Calculated properties

[PBEsol on HSE06 geometries] β-Si3N4 (P63/m), interstitial Ag, charge -2, spin 1/2, about Cs symmetry, nucleus: Si with 4 N at 1.67 to 1.74 Å, 5.55 Å from the atom with the most spin (remark: this charge is never the stable one): Voronoi spin population of the atom = 0.004 electrons
[r²SCAN] amorphous Ga-Zn mixed oxide with a molar Ga-to-Zn ratio of 2:1, Zn atom (bonded to 3 O and 1 H; to 4 O without the defect; 2.06 Å from the defect) at an O vacancy holding one H (charge +1; as H on metal; the missing O was bonded to 2 Ga and 1 Zn; nearest metals Ga at 1.8 Å, Zn at 2.1 Å, Ga at 2.7 Å, Ga at 3.6 Å and Ga at 3.6 Å) (remark: such values missed their lab check; a learned potential made the glass): ⁶⁷Zn quadrupole coupling constant (C_Q) = 39.5 MHz, quadrupole asymmetry parameter η = 0.14
[PBEsol on HSE06 geometries] hafnon (HfSiO4), substitutional vanadium on the hafnium site, charge 0, spin 1/2, about D2d symmetry, nucleus: O with 1 Si at 1.63 Å and 2 Hf at 2.12 to 2.26 Å, 4.33 Å from the atom with the most spin, mean of 8 alike: ¹⁷O isotropic hyperfine coupling constant = -0.34 MHz, ¹⁷O anisotropic hfi parameter (A∥ − a)/2 = -0.21 MHz, Voronoi spin population of the atom = 0.001 electrons
[r²SCAN+rVV10] OSG (SiCOH) with one methyl group per three Si atoms (modeled as Si30C10O55H30), reaction Si-CH3 + HBr → Si-Br + CH4 of one molecule with one Si-CH3 bond, representative scissile bond of 1.83 Å, attacked Si center bearing 3 O and 1 C, departing C bearing 3 H and 1 Si, angled 110°, 111° and 111° from that bond (remark: not checked against measurements; the glass is a bond-switching model): pre-reactive complex energy relative to the separated reactants (free molecule and empty glass) = -0.15 eV
[r²SCAN+rVV10] fluorinated wurtzite ZnO(10-10) with 11.9 F/nm², ligand transfer F* + SiH4 → H* + SiH3F, which hands H to a top Zn atom (originally bonded to 4 F and 1 O), 1.34 nm² slab cell (remark: not checked against measurements; the surface is metastable, as it has a lower form): reactant adsorption energy before reaction (negative means binding) = -0.36 eV, E_rxn, isolated reactants to isolated products = 0.22 eV, reaction energy from the separated reactants to the adsorbed products, before desorption = -0.53 eV, energy change on desorption of the gaseous product = 0.75 eV, energy of the separated products relative to the separated reactants, in the most stable surface configuration found = -0.06 eV
[TASK] N on Si's site near the interface of Si4O5N2 on Si(001), 7.3 Å into the Si from interface 1 (remark: one site in one model; shallow levels aren't counted): charge state of lowest formation energy with E_F at the silicon valence band edge = 0.00 e, q at E_F = E_CBM of Si = -1 e
[LAK on r²SCAN geometries] amorphous In-Zn mixed oxide with a molar In-to-Zn ratio of 1:5, O atom (bonded to 1 In and 3 Zn; 2.77 Å from the defect) at interstitial H (charge -1; as H on metal; nearest metals Zn at 1.6 Å, Zn at 1.7 Å, Zn at 2.4 Å, Zn at 2.5 Å and In at 3.1 Å) (remark: such values missed their lab check; a learned potential made the glass; usually not the lowest form at this charge): NQCC C_Q for ¹⁷O = 3.24 MHz
[rev-vdW-DF2] reaction TiF4* → TiF3* + F* on Al-terminated γ-TiAl(110) precovered with 8.8 CH3 per nm², slab cell with a surface area of 1.37 nm² (remark: this method missed its lab check on clean surfaces' barriers; the layer has a lower arrangement that the search missed; the barrier may be too high, as the path starts above the reactants' lowest state; the surface itself rearranges; the layer rearranges into a higher form than its reference, and a lower one may exist; the search may have missed a lower arrangement of the layer; may include a further rebuilding of the surface; the layer is metastable; any barrier to entering the layer is left out): apparent activation energy relative to the gas-phase reactant = -0.41 eV